Al(CH3)3 adsorbed on Al/Sc-terminated Al3Sc(111) precovered with 2.5 (MeCp) per nm², 2.03 nm² of surface per periodic cell
functional: RPBE//rev-vdW-DF2
remark: the same calculation in rev-vdW-DF2 missed its lab check on clean surfaces; the surface itself rearranges; may include a further rebuilding of the surface; the clean surface's cell may differ in width; it binds differently on the clean surface
change in adsorption energy from the clean surface (positive if weaker): 0.37 eV

hexagonal cobalt in No. 194, pulled along [0001] under a steady isostatic pressure of 8 GPa, otherwise free to deform, stress and strain zeroed after pressurization
functional: PBEsol
remark: past the first instability in PBEsol
strain enthalpy (at 27.5% tensile strain): 577.1 meV/atom
strain enthalpy (at 30% tensile strain): 647.9 meV/atom
strain enthalpy (at 32.5% tensile strain): 718.3 meV/atom
strain enthalpy (at 35% tensile strain): 788.1 meV/atom
strain enthalpy (at 37.5% tensile strain): 856.9 meV/atom

MgO in Fm-3m, Cu on Mg's site, charge +1, spin 1, about Oh symmetry, nucleus: Cu with 6 O at 2.03 Å, part of the defect and with the most spin
functional: PBEsol on HSE06 geometries
remark: not checked against measurements
quadrupole coupling eQVzz/h of ⁶³Cu: 0.00 MHz

H/InN(0001), with the reaction site excluded from the H coverage, reaction H2(g) + C2H5* → H* + C2H6(g) (exchange with a surface group; the molecule's H atom bonds to the surface group's C atom, and the rest of the molecule stays on the surface) at a surface In atom, three-quarters of the surface atoms H-terminated, an adjacent In among them, A = 1.30 nm² per cell
functional: RPBE//r2SCAN+rVV10
remark: not checked against measurements
activation barrier (from the adsorbed state): 0.98 eV
transition-state energy (relative to the separated reactants): 1.01 eV
reverse barrier (from the adsorbed products): 1.51 eV

adsorbate-free Ir (111) facet, C atom (in C7H9; bonded to H and 2 C, and to Ir of the surface; C-C 1.44 to 1.48 Å, C-surface Ir 2.19 Å; one of 3 alike) of the adsorbed product of the step Ru(EtCp)2 → Ru(EtCp)* + EtCp*, areal coverage of 0.98 per square nanometer
functional: PBEsol ΔSCF on r2SCAN+rVV10 geometries
remark: its lab check passed, but had no case like this; the product may have lower forms
core-level C 1s binding energy (from the Fermi level, calibrated to one measured line): 284.33 eV

(Sc, V) co-doped monoclinic HfO₂ (P21/c) with 6.25% Sc and 6.25% V on the cation sites, σ = 0, single SQS configuration, Hf₂₈Sc₂V₂O₆₄
functional: HSE06
remark: not checked against measurements
mean optical permittivity: 4.40

α-cristobalite SiO2(101) with 4.9 single silanols per nm², reaction O-Si(OEt)3* + H2O + H2O → O-Si(OH)(OEt)2* + EtOH + H2O (co-reactant's ligand exchange; following O-H* + Si(OEt)4 → O-Si(OEt)3* + EtOH; the grafted Si is bonded to one O of the surface), 1.63 nm² cell
functional: transition-state theory on r2SCAN+rVV10
remark: this method missed its lab check on barriers; a lower path may exist
log10 of the rate constant of crossing the barrier in s⁻¹ (from the adsorbed state, 100 °C): -6.0
log10 of the rate constant of crossing the barrier in s⁻¹ (from the adsorbed state, 200 °C): -2.3
log10 of the rate constant of crossing the barrier in s⁻¹ (from the adsorbed state, 300 °C): 0.0
log10 of the rate constant of crossing the barrier in s⁻¹ (from the adsorbed state, 400 °C): 1.7

a free-standing (10-10) film of 6 cation layers cut from wurtzite (P63mc) AlN, 3×2 cell, bare, doped with 1 Ga for Al per 92 Å² cell, dopants in the second cation layer
functional: LDA on r2SCAN+rVV10 geometries
remark: not checked against measurements
solution energy (taking up wurtzite GaN and giving off wurtzite AlN): -0.002 eV per Ga
change on doping in the vacuum-level step (face near the dopants minus far face): 0.00 eV

Ag_3 cluster on Mo(110) with a 1/2 ML (2×1) O overlayer in threefold hollows, lowest-energy flat-lying configuration
functional: r2SCAN+rVV10
shortest Ag-Ag distance within the cluster: 2.77 Å
shortest distance to a surface Mo atom: 2.80 Å
net Bader charge on the cluster: -0.11 e
net Hirshfeld spin moment on the cluster: 0.0 μB
adhesion energy against the free cluster frozen in this shape (positive if bound): 5.18 eV

rutile SnO2 in P42/mnm, Ni on Sn's site, charge -2, spin 1, about D2h symmetry, nucleus: Ni with 6 O at 2.08 to 2.09 Å, part of the defect and with the most spin
functional: DD-PBE0 on HSE06 geometries
net spin on the atom (in its Voronoi cell): 1.763 electrons

Cl transfer from adsorbed SiCl₃OH to the Mo/Si-terminated tetragonal MoSi₂(110) surface to give SiCl₂OH* and Cl*
functional: rev-vdW-DF2
remark: this method missed its lab check
activation barrier from the adsorbed reactant: 0.03 eV
energy of the transition state relative to the gas-phase reactant: -1.71 eV

SnCl₄/monoclinic ZrO₂(1̄11) adsorption system, bare surface, undissociated, 0.75 molecules/nm²
functional: RPBE-D3//r2SCAN+rVV10
remark: not checked against measurements
adsorption energy (negative if bound): -1.96 eV

PtAl2 in Fm-3m, B trapped at a vacancy of Pt, B next to 8 Al
functional: r2SCAN
vibrational energy ħω of B in the fixed host (lowest of three modes): 45 meV
vibrational energy ħω of B in the fixed host (middle of three modes): 45 meV
vibrational energy ħω of B in the fixed host (highest of three modes): 45 meV

wurtzite AlN in P63mc, Zr on Al's site next to interstitial N, charge -2, Cs symmetry, local vibrational mode: the 3rd highest of 3, mostly of atoms other than the defect's N
functional: HSE06 at r2SCAN's lattice
harmonic wavenumber (72-site cell, one k-point): 1017 cm-1

LuAlSi in Cmcm
functional: r2SCAN
remark: not checked against measurements
Fermi surface area summed over both spins: 16.5 Å⁻²
mean Fermi velocity: 7.77 ×10⁵ m/s
density of states at the Fermi level: 0.262 states/(eV atom)

3C-gallium phosphide, Cu_Ga, charge 0, spin 1, about C3v symmetry, nucleus: Ga with 4 P at 2.36 to 2.38 Å, 3.81 Å from the atom with the most spin, mean of 6 alike
functional: r2SCAN on HSE06 geometries
remark: sensitive to the k-mesh
net spin on the atom (in its Voronoi cell): 0.013 electrons

single Co adatom on the Al(111) surface alloy with 25 at.% Ta in the outermost layer
functional: r2SCAN+rVV10
remark: not checked against measurements; the adatom is metastable, as it's lower once it enters or rearranges the surface; functionals disagree on its spin; the added element's arrangement is assumed
hopping diffusion barrier in the easiest direction: 0.273 eV

HfZrO4 in Pc, interstitial N, net spin 0 μB at charge -1 and 1 μB at charge -2
functional: HSE06 + one-dimensional multiphonon theory
remark: one charge is never the lowest (negative U); the carrier changes its orbital on the way; the host also self-traps holes; other routes probably dominate; such values missed their lab check badly, and real capture can be far faster
direct multiphonon capture cross-section at 300 K (hole capture at charge -2): 1e-20 cm²
direct multiphonon capture cross-section at 150 K (hole capture at charge -2): 5.7e-21 cm²
direct multiphonon capture cross-section at 450 K (hole capture at charge -2): 2.4e-20 cm²
direct multiphonon capture coefficient at 300 K (hole capture at charge -2): 7.5e-14 cm³/s
activation energy of the capture cross-section near 300 K (hole capture at charge -2): 0.05 eV

amorphous Ga-Zn oxide (Ga:Zn = 1:2), O atom (bonded to 1 Ga and 3 Zn; 3.75 Å from the defect) at interstitial H (charge -1; as a hydroxyl; nearest metals Zn at 2.4 Å, Zn at 2.4 Å, Zn at 2.7 Å, Zn at 2.9 Å and Ga at 3.3 Å)
functional: HSE06 on r2SCAN geometries
remark: such values missed their lab check; a learned potential made the glass; metals trap two of the electrons, and in HSE06 such forms are almost never as stable as charge +1; includes a lasting rearrangement of the glass; the sign means little, as η is near 1
quadrupole coupling C_Q of ¹⁷O: -2.78 MHz

the reaction SiH3Cl* → SiH2Cl* + H* on Si-terminated TaSi2(10-12) precovered with 3.9 N(CH3)2 per nm², 1.53 nm² cell
functional: optB88-vdW//rev-vdW-DF2
remark: the same calculation in rev-vdW-DF2 missed its lab check on clean surfaces' barriers; the saddle has no imaginary mode on a rigid slab; the layer rearranges into a higher form than its reference, and a lower one may exist; it binds differently on the clean surface
energy of the transition state less that on the clean surface, both relative to the gas: 0.66 eV

Cl on O's site in amorphous In-Ga-Zn oxide (In:Ga:Zn = 2:3:1)
functional: HSE06
remark: a learned potential made the glass; not checked against measurements; a lower hop is often missed; one hop doesn't show how mobile it is; the sites that gave a value needn't be typical
standard deviation over sites of the lowest single-hop barrier (charge +1, Cl moves to another place): 0.37 eV

gas-phase formation of TaH₂Cl₃ and HCl from TaHCl₄ and H₂ by protonolysis
functional: ωB97M-V//ωB97X-D3(BJ)
remark: this method missed its lab check on transition metals' reaction enthalpies
reaction enthalpy at 298 K: 129.4 kJ/mol
Gibbs energy of reaction at 100 °C and 1 bar: 119.2 kJ/mol
Gibbs energy of reaction at 200 °C and 1 bar: 116.7 kJ/mol
Gibbs energy of reaction at 300 °C and 1 bar: 114.4 kJ/mol
Gibbs energy of reaction at 400 °C and 1 bar: 112.3 kJ/mol

a-GaZnO (Ga:Zn = 5:1), O atom (neighbours Ga at 1.86 Å (which has 4 O), Ga at 1.89 Å (4 O), Zn at 1.99 Å (4 O); 2.47 Å from the defect) at an O vacancy (charge +2; the missing O was bonded to 2 Ga and 1 Zn; nearest metals Zn at 2.1 Å, Ga at 2.4 Å, Ga at 2.6 Å, Ga at 2.9 Å and Ga at 3.2 Å)
functional: r2SCAN
remark: such values missed their lab check; a learned potential made the glass
quadrupole coupling C_Q of ¹⁷O: 5.40 MHz
field-gradient asymmetry η: 0.47

hydroxylated α-Al₂O₃(11̄02) (4.1 terminal OH/nm², 4.1 bridging OH/nm²), band of the O-H stretch of hydrogen-bonded OH bonded to three Al (the highest in wavenumber of 3 such; one mode per cell) at the reacting site after the step O-H* + SiMe3(NMe2) → O-SiMe3* + HNMe2, cell covering 1.2 square nanometres
functional: r2SCAN+rVV10
remark: not checked against measurements; the product may have lower forms
infrared intensity (per cell, field normal to the surface): 230 km/mol